Simulation summary

According to r2SCAN+rVV10, In₄Se₃ (tetraindium triselenide) (Pnnm, #58) (no spin) has a formation energy of -0.55 eV/atom.
At the r²SCAN level, the hafnium vanadium oxide Hf₁₅VO₃₂ (P1, #1) shows a formation energy of -3.71 eV/atom.
At the r2SCANh level, the sodium yttrium telluride NaYTe₄ (P4/nbm, #125) shows a formation energy of -1.06 eV/atom.
According to r²SCAN, Zr₄NiZn intermetallic (I422, #97) has a formation energy of -0.22 eV/atom.